{"formula": "clean c-TaN(100), distorted", "case": "reaction Hacac → C5H8O2* (in which its C bonds to the surface's N; Hacac = acetylacetone (enol)), 1.54 nm² supercell", "xc": "RPBE//r²SCAN+rVV10", "remark": "r2SCAN+rVV10 missed its lab check on barriers; a structure isn't fully relaxed; its electronic state is in doubt; the ideal slab's distortion is peculiar to this cell", "activation energy E_a referenced to the adsorbed state [eV]": 1.44, "transition-state energy relative to the separated reactants [eV]": 0.29}
{"formula": "amorphous MoO3 with 4.1 OH/nm² (model of the native oxide on Mo)", "case": "reaction O-H* + Ru(EtCp)2 → O-Ru(EtCp)* + EtCpH (Ru(EtCp)2 = bis(ethylcyclopentadienyl)ruthenium) at a full inhibitor layer of ethanol (bound by EtOH + OH* → C2H5O* + H2O; 3.4 per nm²), less one molecule per cell,, 1.46 nm² supercell", "xc": "optB88-vdW//r²SCAN+rVV10", "remark": "not checked against measurements; from a constrained structure, not a true saddle; one patch of a glass that a learned potential made; the adsorbed precursor is ionized, so this holds only at about one per cell", "activation energy E_a referenced to the adsorbed state [eV]": 1.48}
{"formula": "clean W(110)", "case": "reaction C8H18O3P* + H2O → OctPO3H2 + OH* at a full inhibitor layer of octylphosphonic acid (bound by OctPO3H2 → PC8H18O3* + ½ H2; 5.4 per nm²), 1.48 nm² supercell", "xc": "r²SCAN+rVV10", "remark": "this method missed its lab check on layers' densities and losses", "activation energy E_a referenced to the adsorbed state [eV]": 0.64, "transition-state energy relative to the separated reactants [eV]": 0.02, "reaction energy from the separated reactants to the adsorbed products [eV]": -0.08, "net reaction energy with reactants and products at infinite separation [eV]": 2.32, "desorption energy of the gaseous by-product [eV]": 2.40}
{"formula": "bare a-Al2O3", "case": "reaction Ru(EtCp)2 → Ru(EtCp)* + EtCp* (Ru(EtCp)2 = bis(ethylcyclopentadienyl)ruthenium) at a full inhibitor layer of aniline (bound by aniline → C6H6N* + H*; 2.7 per nm²), less one molecule per cell,, 1.11 nm² supercell", "xc": "rev-vdW-DF2//r²SCAN+rVV10", "remark": "not checked against measurements; an unconfirmed saddle; crowded by its periodic images; one patch of a glass that a learned potential made", "activation energy E_a referenced to the adsorbed state [eV]": 4.13}
{"formula": "bare TiN(100) slab", "case": "reaction SiMe2(nOct)(NMe2) → C12H28NSi* + H* (by C-H scission, with the H going to the surface's N; SiMe2(nOct)(NMe2) = (dimethylamino)dimethyl(octyl)silane), 1.78 nm² supercell", "xc": "rev-vdW-DF2//r²SCAN+rVV10", "remark": "r2SCAN+rVV10 missed its lab check on barriers; crowded by its periodic images", "activation energy E_a referenced to the adsorbed state [eV]": 1.20, "transition-state energy relative to the separated reactants [eV]": -0.36}
{"formula": "amorphous SiO2 with 4.1 OH per 100 Å² of surface", "case": "reaction O-[C3H9Si]* + Mn(iPr-amd)2 → O-Mn(iPr-amd)* + [C3H9Si]iPr-amd (Mn(iPr-amd)2 = bis(N,N'-diisopropylacetamidinato)manganese) at a full inhibitor layer of (dimethylamino)trimethylsilane (bound by SiMe3(NMe2) + H* → SiC3H9* + C2H7N; 2.8 per nm²), less one molecule per cell,, 1.45 nm² supercell", "xc": "optB88-vdW//r²SCAN+rVV10", "remark": "not checked against measurements; a higher saddle may lie on the way; an unconfirmed saddle; crowded by its periodic images; one patch of a glass that a learned potential made; the slab has a lower form", "activation energy E_a referenced to the adsorbed state [eV]": 2.94}
{"formula": "aminated (001) surface of monoclinic HfO2 with bridging NH2 and OH densities of 3.8 and 3.8 nm⁻², respectively", "case": "reaction O-H* + HfCl4 → O-HfCl3* + HCl, 1.06 nm² supercell", "xc": "r²SCAN+rVV10", "remark": "this method missed its lab check on barriers; the slab has a lower form", "activation energy E_a referenced to the adsorbed state [eV]": 1.17, "transition-state energy relative to the separated reactants [eV]": -1.23}
{"formula": "Si(100)-(2×1), with one OH and one H on each dimer, and every OH on the same side of the row", "case": "reaction Si-H* + RuCp2 → Si-Ru(C5H5)* + CpH (with further changes of bonds; RuCp2 = bis(cyclopentadienyl)ruthenium), 1.18 nm² cell", "xc": "r²SCAN+rVV10", "remark": "this method missed its lab check on barriers", "activation energy E_a referenced to the adsorbed state [eV]": 2.43, "transition-state energy relative to the separated reactants [eV]": 1.55}
{"formula": "wurtzite CoO(0001) with 5.7 bridging OH per nm² (a model of native cobalt oxide)", "case": "reaction Mo(NtBu)2(NMe2)2 → Mo(NtBu)2(NMe2)* + NMe2* (Mo(NtBu)2(NMe2)2 = bis(tert-butylimido)bis(dimethylamido)molybdenum), 1.40 nm² supercell", "xc": "r²SCAN+rVV10", "remark": "this method missed its lab check on barriers; a lower path may exist", "activation energy E_a referenced to the adsorbed state [eV]": 1.16, "transition-state energy relative to the separated reactants [eV]": -0.78}
{"formula": "H-terminated Si0.5Ge0.5(100)-(2×1) (one H per dimer atom)", "case": "reaction Si-H* + Ru(EtCp)2 → Si-Ru(EtCp)* + EtCpH (Ru(EtCp)2 = bis(ethylcyclopentadienyl)ruthenium), 1.22 nm² supercell", "xc": "r²SCAN+rVV10", "remark": "this method missed its lab check on barriers; a lower path may exist; one random arrangement of the alloy", "activation energy E_a referenced to the adsorbed state [eV]": 1.63, "transition-state energy relative to the separated reactants [eV]": 0.97}
{"formula": "hydroxylated monoclinic ZrO2(-111), with 4.5 bridging OH per nm², carrying the product of Ru(acac)2(CO)2 → Ru(acac)(CO)2* + acac*", "case": "reaction Ru(acac)(CO)2* + H2 → RuH(CO)2* + Hacac, 1.33 nm² supercell", "xc": "rev-vdW-DF2//r²SCAN+rVV10", "remark": "not checked against measurements; a higher saddle may lie on the way; the precursor's own reaction is doubtful", "activation energy E_a referenced to the adsorbed state [eV]": 1.35, "transition-state energy relative to the separated reactants [eV]": 1.26}
{"formula": "clean Ru(0001)", "case": "reaction C3H7O* + H2O → iPrOH + OH* at a full inhibitor layer of isopropanol (bound by iPrOH → C3H7O* + ½ H2; 3.8 per nm²), 1.57 nm² supercell", "xc": "r²SCAN+rVV10", "remark": "this method missed its lab check on layers' densities and losses; a lower path may exist; a structure isn't fully relaxed; includes a rearrangement of the surface", "activation energy E_a referenced to the adsorbed state [eV]": 0.61}
{"formula": "amorphous InGaZnO4 with 6.9 OH per 100 Å² of surface", "case": "reaction O-H* + Ru(EtCp)2 → O-Ru(EtCp)* + EtCpH (Ru(EtCp)2 = bis(ethylcyclopentadienyl)ruthenium) at a full inhibitor layer of aniline (bound by aniline + OH* → C6H6N* + H2O; 4.3 per nm²), less one molecule per cell,, 1.16 nm² supercell", "xc": "optB88-vdW//r²SCAN+rVV10", "remark": "not checked against measurements; a spectator ligand has slipped on or left its metal; crowded by its periodic images; from a constrained structure, not a true saddle; one patch of a glass that a learned potential made; the slab has a lower form", "activation energy E_a referenced to the adsorbed state [eV]": 3.29}
{"formula": "amorphous Si3N4 with 4.3 NH2 and 4.3 NH per nm²", "case": "reaction C4H11O3Si* + H2O → Si(nBu)(OH)3 + OH* at a full inhibitor layer of butyltrihydroxysilane (bound by Si(nBu)(OH)3 + NH2* → SiC4H11O3* + NH3; 3.4 per nm²), 1.16 nm² cell", "xc": "optB88-vdW//r²SCAN+rVV10", "remark": "r2SCAN+rVV10 missed its lab check on layers' densities and losses; its edge-sharing tetrahedra may be unusually reactive; one patch of a glass that a learned potential made; the slab has a lower form", "activation energy E_a referenced to the adsorbed state [eV]": 1.71, "transition-state energy relative to the separated reactants [eV]": 1.16, "reaction energy from the separated reactants to the adsorbed products [eV]": 0.09, "net reaction energy with reactants and products at infinite separation [eV]": 1.51, "desorption energy of the gaseous by-product [eV]": 1.43}
{"formula": "bare Mo(110)", "case": "reaction C3H4F3S* → C3H4F3* + S* at a full inhibitor layer of CF3C2H4SH (bound by CF3C2H4SH → C3H4SF3* + ½ H2; 5.9 per nm²), 1.54 nm² cell", "xc": "rev-vdW-DF2//r²SCAN+rVV10", "remark": "r2SCAN+rVV10 missed its lab check on layers' densities and losses; the top and products are at different molecules of the layer", "activation barrier [eV]": 0.58}
{"formula": "hydroxylated (0001) face of hexagonal La2O3 at an areal OH density of 10.0 nm⁻²", "case": "reaction Ru(EtCp)2 → Ru(EtCp)* + EtCp* (Ru(EtCp)2 = bis(ethylcyclopentadienyl)ruthenium), 1.20 nm² supercell", "xc": "rev-vdW-DF2//r²SCAN+rVV10", "remark": "r2SCAN+rVV10 missed its lab check on barriers; crowded by its periodic images; the saddle covers only part of the step; the slab has a lower form; the surface has many forms, and lower ones may exist", "activation energy E_a referenced to the adsorbed state [eV]": 2.84, "transition-state energy relative to the separated reactants [eV]": 2.03}
{"formula": "clean Cu(111)", "case": "reaction Hf(MeCp)2Me2 → Hf(MeCp)2Me* + Me* (Hf(MeCp)2Me2 = dimethylbis(methylcyclopentadienyl)hafnium), 1.48 nm² supercell", "xc": "r²SCAN+rVV10", "remark": "this method missed its lab check on barriers", "activation energy E_a referenced to the adsorbed state [eV]": 0.67, "transition-state energy relative to the separated reactants [eV]": -0.47}